Calculated properties

1. CaPtSb$_2$ in P4/nmm: rMS-RPBEl (remark: doubtful: it includes the strain energy of another functional's geometry) ΔE$_f$ -0.7 eV/atom
2. W$_2$GeSn$_3$ in Cm: TPSS (remark: doubtful: it includes the strain energy of another functional's geometry) ΔE$_f$ 0.3 eV/atom